ωB97M-V/C-PCM//B3LYP-D4 gives the attack of an F⁻ ion on Ge(GeH3)3–H (a cluster mimicking germanium) with Ge–H bond cleavage under aqueous conditions (3 further explicit waters, etchant at 1 mol/L, direct path with no adduct) (remark: this method missed its lab check; ωB97M-V's barriers for Ge and SiGe are far above those from measured etch rates) a ΔG‡ at 25 °C (maximum rise in G from the reactants or any prior minimum) of 177.0 kJ/mol and a log₁₀(k_TST/s⁻¹) per bond (25 °C, [etchant] = 1 M) of -18.2.
harmonic transition-state theory on RPBE//rev-vdW-DF2 gives *CH3CH2CH2CH → *CH3CH2CH2C + *H on the Al/Sc-terminated Al3Sc(111) facet a log10(kf/s⁻¹) at 200 °C of 1.0, a log10(kf/s⁻¹) at 300 °C of 3.1, a log10(kf/s⁻¹) at 400 °C of 4.7 and a common logarithm of the rate constant of the back reaction in s⁻¹ per site, at 300 °C and unit coverages of 7.5.
optB88-vdW//rev-vdW-DF2 predicts that the reaction Ru(acac)2(CO)2* → Ru(acac)(CO)2* + acac* on Ru(0001) precovered with 5.7 NH per nm² (1.59 nm² cell, acac: acetylacetonate) (remark: the same calculation in rev-vdW-DF2 missed its lab check on clean surfaces' barriers; any barrier to entering the layer is left out; DFT didn't follow the whole path) has a transition-state energy referenced to the vapour-phase reactant of -1.48 eV.
HSE06 on r²SCAN+rVV10 geometries gives layered hexagonal (held flat) Al0.67Sc0.33N with compensating vacancies on 4.17% of the cation sites and compensating vacancies on 4.17% of the N sites (stress-free, one quasi-random Al30Sc16N46 cell) (remark: not checked against measurements) a valence band offset relative to the wurtzite phase (anion-aligned) of 0.54 eV and a ΔCBM vs. wurtzite, anion alignment of -0.25 eV.
B2GP-PLYP-D3(BJ)//ωB97X-D3(BJ) predicts that the gas-phase ionizing electron–InCl2(NiPr2) collision yielding InCl2 + NiPr2⁺ + 2e (fragment ion rearranged) (remark: not checked against measurements) has a thermodynamic threshold energy at 0 K of 7.56 eV.
HSE06 predicts that HfNiAl (P-62m) (r2SCAN structure) has a (ρ₀λ)_a, constant mean free path of 166 ×10⁻¹⁶ Ω m², a ρλ along the c axis at constant λ of 8.89 ×10⁻¹⁶ Ω m² and a ρλ (constant λ, from direction-averaged σ) of 24.1 ×10⁻¹⁶ Ω m².
rev-vdW-DF2 gives Si-terminated HfSi(210) (lattice constants b < c < a) with adsorbed Si3H8 (remark: an adsorbate has partly split) a zero-point energy change on adsorption (ΔZPE) of -0.01 eV, a net Bader charge of the adsorbate of -1.35 e, a ΔΦ_ads at an area of 1.07 nm² per adsorbate of 0.34 eV and a highest-frequency harmonic mode of the adsorbate of 2094 cm-1.
r²SCAN predicts that InGaZnO4 (R3m) with Ge on 11.1% of the Ga sites (1.4×10²¹ cm⁻³) (crystal with Ga and Zn in separate layers, periodic array of neutral dopants, at the undoped r2SCAN lattice) (remark: not checked against measurements) has a direction-averaged linear strain of the lattice at zero stress of 0.167 %, a relative change in lattice parameter c on relaxing the cell of -0.019 %, a linear strain transverse to c on releasing the cell constraint of 0.260 %, a linear lattice strain per unit dopant concentration of 1.22 Å³ and a theoretical ΔEg from dopant-induced strain only of -0.015 eV.
r²SCAN+rVV10 predicts that the reaction Ru(dmbd)(CO)3 → C9H9O3Ru* + H* (by C-H scission; Ru(dmbd)(CO)3 = tricarbonyl(2,3-dimethylbutadiene)ruthenium) on bare Pt(111) (1.07 nm² cell) (remark: not checked against measurements; its electronic state is in doubt) has a reaction energy to the adsorbed products, relative to the separated reactants of -3.24 eV.
r²SCAN ΔSCF gives a Si atom (bonded to 2 O at 1.68 to 1.70 Å, 1 Si at 2.39 Å and 2 W at 2.52 to 2.74 Å; 2.0 Å into the amorphous SiO2 from the electrode's outer plane) in a stack of amorphous SiO2 between W(110) electrodes with 1.8 more O per nm² (remark: atoms' shifts narrowly missed their lab check; one small model of the interface; the stack has a lower, rebuilt form; the shift's zero is unsure by a few tenths of an eV; the frozen core made Si's shifts 12% too large in test molecules) a Si 2p peak shift toward higher binding energy from the average position in a-SiO2 at 3 to 5.5 Å from the metal surface of -2.26 eV.
LAK on r²SCAN geometries gives an O atom (bonded to 2 In and 2 Ga at 1.89 to 2.42 Å) in amorphous In-Ga-Zn oxide (In:Ga:Zn = 4:2:3) (defect-free, quenched sample 4) (remark: such values missed their lab check; a learned potential made the glass) a ¹⁷O quadrupolar coupling constant C_Q of -2.07 MHz.
HISS gives a Si DB (SiO2≡Si•) near the SiO2/strained Si0.75Ge0.25(110) interface (Si0.75Ge0.25 lattice-matched to Si) (1.4 Å into the amorphous SiO2 from interface 1, total charge 0, reaction: Si• + HF → Si-F + H) (remark: one path at one site in one model; not checked against measurements) an energy barrier from the initial state to the transition state of 0.95 eV, an Ea,rev of 2.01 eV and an energy of the final state relative to the initial state of -1.06 eV.
G0W0 from r²SCAN + r²SCAN relaxation energies predicts that interstitial As in zinc-blende CdS (F-43m) (remark: a lower state may be missing; the guest may have taken a host atom's site; not converged with the cell's size; not checked against measurements) has an ε(-1/0) − Ev of 2.11 eV.
HSE06 gives O vacancy with 2 added H atoms near the amorphous Al2O3/amorphous InGaZnO4 interface (6.6 Å into the amorphous InGaZnO4 from interface 2) (remark: one site in one model; a metastable level; the glass itself may hold the carrier; the passivant doesn't stay bonded at the defect; includes a wider rearrangement of the stack; this method missed its lab check) a (+3/+2) charge transition level above the VBM of amorphous InGaZnO4 of 1.70 eV.
r²SCAN+rVV10 predicts that an extra hydrogen atom in an interstitial position near the boundary between HfO2 (amorphous) and MoS2 (monolayer) (5.9 Å into the amorphous HfO2 from interface 2, bonded to 1 O at charge +1, bonded to 2 Hf at charge -1, Fermi level at the VBM of monolayer MoS2, against H2 molecules) (remark: one site in one model; not converged with the cell's size; not checked against measurements) has an E_f (q = +1) of -2.25 eV.
LAK on r²SCAN geometries gives an In atom (bonded to 5 O; 3.68 Å from the defect) at interstitial H (charge -1; as H on metal; nearest metals Ga at 1.6 Å, Ga at 2.5 Å, Zn at 2.8 Å, Zn at 2.9 Å and Zn at 3.4 Å) in a-In–Ga–Zn–O with cation ratio In:Ga:Zn = 1:3:2 (remark: such values missed their lab check, which had only other elements; a learned potential made the glass; usually not the lowest form at this charge; includes a lasting rearrangement of the glass) a ¹¹⁵In nuclear quadrupole coupling constant (C_Q) of -315 MHz.